Simulation summary

Task: estimate the r2SCAN result for AlCuZr (space group P-6m2).
Answer: electronic DOS in a window of about ±0.4 eV centered on the Fermi energy 0.551 states/eV per atom

Q: What does vdW-DF-cx give for Ti4MoN4 (space group I4/m) (remark: doubtful: it includes the strain energy of another functional's geometry)?
A: The ΔHf is -1.88 eV per atom.

Task: estimate the r2SCAN result for Te substituting for Se in Pd3Tl2Se2 (space group R-3m) (1 in 8).
Answer: electronic DOS in a window of about ±0.4 eV centered on the Fermi energy 0.506 states/eV per atom

Task: estimate the LDA result for a (010) surface slab of ZnCd4S5 (~10 Å thick ({110} of the parent cubic lattice), outermost S replaced by Te).
Answer: electron affinity 4.26 eV